hexagonal ZnS (zinc sulfide) in P63mc, hexagonal, (10-10) surface plane, WZ phase, relaxed (1×1) slab of thickness 19.8 Å, interlayer distance at the cut 2.20 Å, both surfaces Zn–S terminated; DFT (r2SCAN) (remark: may be a surface state); energy to raise an electron from the highest filled state to the vacuum level: 6.24 eV
cubic AlN (aluminum nitride) in F-43m, cubic, (100) surface plane, 6.18 × 6.18 Å² cell, 19.7 Å slab cleaved along a stepped path; DFT (r2SCAN) (remark: may depend on the slab's thickness; may be a surface state); energy to raise an electron from the highest filled state to the vacuum level: 5.06 eV